TaRuCo2 in I4/mmm, neutral Ta vacancy, 32-atom cell by HISS → density of states within about 0.4 eV of the Fermi level 0.594 states/eV per atom
KAgOsCl₆ in P312, substitutional iodine impurity at the chlorine site (ICl), 1 in every 18 substituted by hybrid DFT (HSE06) → calculated gap between filled and empty levels 1.393 eV, net spin moment of the cell 6 μB, largest spin moment on one atom 1.379 μB
PtIn2 in I4/mcm, (101) surface, 4.2 Å film by PET-OMat-S (machine-learned potential) → surface energy 0.6 J/m²
6R-tantalum disulfide, substitutional antimony impurity at the sulfur site (SbS) (site 1 of 4), 1 in every 16 substituted by BEEF-vdW (remark: doubtful: the cells may differ in a second way, such as a distortion that only some of them made, so their differences needn't come from the stated change) → density of states within about 0.4 eV of the Fermi level 0.552 states/eV per atom
HfSnS₄ in C2/m, substitutional bismuth impurity at the tin site (BiSn), 1 in every 6 substituted by rev-vdW-DF2 (remark: doubtful: it includes the strain energy of another functional's geometry) → substitution energy 0.5 eV
Mg₅Rh₄Ga₂(001) slab in P1̄, film thickness 14.9 Å by DFT (r2SCAN) → density of states within about 0.2 eV of the Fermi level 0.339 states/eV per atom
CaFe₂SiP, (100)-oriented slab, ~8 Å thick, outermost Ca replaced by Y by DFT (PBEsol) (remark: doubtful) → mean distance to the nearest neighbour 2.319 Å, height between the outermost atoms 6.211 Å, distance from a replaced site to the nearest atom of the rest of the film 2.928 Å
Ca₄Ag₂InGa in R3̄m by r²SCAN+SOC → calculated band gap 0.0 eV
Mg2SeI2 in R-3m, sheet, 2 layers by r²SCAN+D3(BJ) → mean electron effective mass 0.32 electron masses
HfPt₂O₆(101̄0) slab in P3̄1m, film thickness 13.5 Å by DFT (r2SCAN) → surface energy 2.7 J/m²
Pb3SnSSe3 in Cm, (010) surface, 4.2 Å film by PET-OMat-S (machine-learned potential) → surface energy 0.2 J/m²
Li₂SiO₃ (lithium metasilicate) in Cmc2₁, neutral oxygen vacancy defect (VO) (4-fold site), 36 atoms per supercell by DFT (r2SCAN) → largest shift of a host atom 0.295 Å
TiIr₂In in I4/mmm by MS-PBEl → density of states within about 0.4 eV of the Fermi level 0.292 states/eV per atom
BaAgTeF in P4/nmm by hybrid DFT (HSE06) → calculated widest gap near the Fermi level 2.438 eV, calculated gap between filled and empty levels 2.438 eV
Pd₂Te₂SeS in P2₁, neutral palladium vacancy defect (VPd) (site 1 of 2), 24-atom supercell, referenced to the pure elements by hybrid DFT (HSE06) (remark: doubtful: it includes the strain energy of another functional's geometry) → formation energy 2.3 eV
zinc-blende GaP in F-43m, V substituting for Ga, 1 in 27 by hybrid DFT (HSE06) (remark: doubtful: it includes the strain energy of another functional's geometry) → substitution energy 0.3 eV